Calculated properties

HgS2SeZn2 (P3m1), Tl at the Hg position (Tl_Hg), 1 out of 4; SCAN (remark: doubtful: the moment doesn't fit the electron count, so bands are partly filled on this k-mesh); net μ_spin per cell: 0.778 Bohr magnetons; largest on-site spin moment: 0.174 Bohr magnetons
Bi2Hf3VZr3 (P31m), Ta at the Zr position (Ta_Zr), 1 out of 9; DFT-r2SCAN; lattice parameter a: 7.815 Å; c-axis length: 3.768 Å; mean dopant-site bond length (CN = 13): 3.264 Å; atomic volume change ΔΩ/Ω_0: -0.856 %
BaGe2NiSn (I4mm); DFT (LDA) (remark: doubtful: it includes the strain energy of another functional's geometry); formation energy from the elements: -0.5 eV/atom
HgMgS3SeZn2 (Cm); OFR2; mixing energy relative to MgHgZn2Se4 and MgHgZn2S4 in the Cm structure: -7.022 meV/atom
Cd6S2Se3Te(10-10) (P31m), t_film = 19.3 Å; HSE12s; calculated direct band gap: 2.121 eV
As2Cu2U (P-3m1), Sn at the As position (Sn_As), 1 out of 18; PBEsol+SOC; density of electronic states g(E) within roughly 0.4 eV on either side of the Fermi level: 0.997 states/eV per atom; net μ_spin per cell: 14.66 Bohr magnetons; largest on-site spin moment: 1.657 Bohr magnetons; highest atom-resolved orbital moment m_L in absolute value: 2.278 Bohr magnetons
TiZn3Zr2 (P4/mmm); vdW-DF3-opt1 (remark: doubtful: it includes the strain energy of another functional's geometry); formation energy from the elements: -0.3 eV/atom
Cu2MnS4Si(100) (I-42m), t_film = 7.9 Å; DFT-HSE06; calculated electronic band gap: 0.0 eV